- a rearranged form of fluorinated monoclinic HfO2(-111), with F, after replacing 0.8 O per nm² by 2 F each, 1.31 nm² cell: HSE06//r2SCAN+rVV10 (remark: a rebuilt layer, which a real surface needn't reach) ΔV_vac relative to the unmodified surface, referenced to the bulk-like potential in the slab interior 0.46 eV
- Si(111) with top-site H termination (one H per top Si atom) and 7.8 Br per nm² substituted for H, 1.15 nm² cell: r2SCAN+rVV10 (remark: this method missed its lab check on level shifts) ΔV_vac relative to the unmodified surface, referenced to the bulk-like potential in the slab interior 0.78 eV
- reorganized amorphous SiO2 surface with fluorine after HF adsorption to a coverage of 2.8 nm⁻², 1.45 nm² cell: rev-vdW-DF2//r2SCAN+rVV10 (remark: a rebuilt layer, which a real surface needn't reach; one patch of a glass that a learned potential made) ΔV_vac relative to the unmodified surface, referenced to the bulk-like potential in the slab interior -0.50 eV
- wurtzite-phase ZnO(0001), hydroxylated at 5.6 bridging OH per nm², with a subsequently adsorbed load of 3.7 HCl per nm², 1.08 nm² cell: HSE06//r2SCAN+rVV10 (remark: a rebuilt layer, which a real surface needn't reach; the polar slab has an unscreened field) ΔV_vac relative to the unmodified surface, referenced to the bulk-like potential in the slab interior 2.51 eV
- F-modified α-Al2O3(0001) with 15.3 nm⁻² bridge-bonded F, after 2:1 F-for-O substitution of 4.4 O nm⁻², 1.37 nm² cell: r2SCAN+rVV10 (remark: a rebuilt layer, which a real surface needn't reach) ΔV_vac relative to the unmodified surface, referenced to the bulk-like potential in the slab interior 0.92 eV
- AlN(10-10), with one NH2 on each top Al and one H on each top N, after adsorbing 4.3 HF per nm², 0.93 nm² cell: r2SCAN+rVV10 ΔV_vac relative to the unmodified surface, referenced to the bulk-like potential in the slab interior -0.33 eV
- rearranged form of fluorinated rutile TiO2(110), with terminal F and bridging F, after replacing 1.7 O per nm² by 2 F each, 1.15 nm² cell: HSE06//r2SCAN+rVV10 (remark: a rebuilt layer, which a real surface needn't reach; sensitive to the slab's thickness) ΔV_vac relative to the unmodified surface, referenced to the bulk-like potential in the slab interior -0.03 eV
- initially bare Ge(100), with buckled dimers (p(2×2)), after adsorbing 3.1 HCl per nm², 1.28 nm² cell: RPBE//r2SCAN+rVV10 (remark: r2SCAN+rVV10 missed its lab check on level shifts) ΔV_vac relative to the unmodified surface, referenced to the bulk-like potential in the slab interior 0.93 eV
- GaN(0001) after 7.6 HCl per nm² adsorb on a surface having three Ga–OH and one Ga–H2O per four top-layer Ga atoms, 1.05 nm² cell: r2SCAN+rVV10 (remark: a rebuilt layer, which a real surface needn't reach; the polar slab has an unscreened field; the starting surface has a lower form) ΔV_vac relative to the unmodified surface, referenced to the bulk-like potential in the slab interior 1.38 eV
- Si3N4(10-10) (β phase, clean surface + 4.5 adsorbed HCl per nm²), 1.32 nm² cell: r2SCAN+rVV10 (remark: a rebuilt layer, which a real surface needn't reach) ΔV_vac relative to the unmodified surface, referenced to the bulk-like potential in the slab interior -0.55 eV
- slab of Si0.5Ge0.5(100)-(2×1) with each dimer atom's dangling bond saturated by one Cl and a further 1.6 O atoms adsorbed per nm², 1.23 nm² cell: rev-vdW-DF2//r2SCAN+rVV10 (remark: a rebuilt layer, which a real surface needn't reach; one random arrangement of the alloy; r2SCAN+rVV10 missed its lab check on level shifts) ΔV_vac relative to the unmodified surface, referenced to the bulk-like potential in the slab interior 0.03 eV
- rearranged bare β-Ga2O3(010) after HF adsorption to a coverage of 7.3 nm⁻², 1.37 nm² cell: rev-vdW-DF2//r2SCAN+rVV10 (remark: a rebuilt layer, which a real surface needn't reach) ΔV_vac relative to the unmodified surface, referenced to the bulk-like potential in the slab interior 0.18 eV
- initially bare a-InGaZnO4 with 6.0 HCl adsorbed per nm², 1.16 nm² cell: rev-vdW-DF2//r2SCAN+rVV10 (remark: a rebuilt layer, which a real surface needn't reach; one patch of a glass that a learned potential made) ΔV_vac relative to the unmodified surface, referenced to the bulk-like potential in the slab interior 0.27 eV
- initially clean m-ZrO2(-111) after O → 2 Cl exchange at 1.5 O sites per nm², 1.33 nm² cell: r2SCAN+rVV10 ΔV_vac relative to the unmodified surface, referenced to the bulk-like potential in the slab interior 0.68 eV
- 4H-SiC(0001), with one H on each top Si atom, after replacing 12.2 H per nm² by F, 0.98 nm² cell: HSE06//r2SCAN+rVV10 (remark: a rebuilt layer, which a real surface needn't reach; on the hexagonally stacked one of this polytype's two terraces; r2SCAN+rVV10 missed its lab check on level shifts) ΔV_vac relative to the unmodified surface, referenced to the bulk-like potential in the slab interior 2.44 eV
- (111)-oriented bixbyite-phase In2O3 with HF adsorbed on its previously bare surface at an areal density of 10.1 nm⁻², 1.78 nm² cell: RPBE//r2SCAN+rVV10 (remark: a rebuilt layer, which a real surface needn't reach) ΔV_vac relative to the unmodified surface, referenced to the bulk-like potential in the slab interior 0.57 eV